SCAN gives interstitial copper in VNbO₅ [P4/n] (remark: in a cell of 28 atoms) a binding energy of an extra copper atom to the host lattice of -0.94 eV and an effective volume of one added copper atom of 10.1 Å3. r²SCAN+rVV10 predicts that interstitial Cu in Cd2GeTe4 [I-4] has a binding energy of an extra copper atom to the host lattice of -0.53 eV, an effective volume of one added copper atom of 19.1 Å3 and a Cu-induced change in net cell magnetic moment (one atom added) of 0.00 Bohr magnetons. r²SCAN+rVV10 predicts that interstitial copper in HfLi₂Rb₂Te₄ [C222] (remark: with one Li atom pushed out of its site, may include the filling of a band) has a binding energy of an extra copper atom to the host lattice of -1.37 eV. r²SCAN+rVV10 gives interstitial copper in Sn₂HfMg₂Se₈ [P2₁2₁2₁] (remark: may include the filling of a band) a binding energy of an extra copper atom to the host lattice of 0.07 eV. r2SCAN gives interstitial copper in CaTe₂O₇ [P3₁21] (remark: may include the filling of a band) a binding energy of an extra copper atom to the host lattice of 1.16 eV. r²SCAN+rVV10 predicts that interstitial Cu in Cd14TiSe16 [P-421m] (remark: may include the filling of a band) has a binding energy of an extra copper atom to the host lattice of -0.44 eV. r²SCAN+rVV10 predicts that interstitial copper in ZrHfInLiS₆ [C2/c] (remark: may include the filling of a band) has a binding energy of an extra copper atom to the host lattice of 0.06 eV. r2SCAN predicts that interstitial Cu in GaAl2CrVSiO12 [P-1] (remark: may include the filling of a band) has a binding energy of an extra copper atom to the host lattice of 0.12 eV.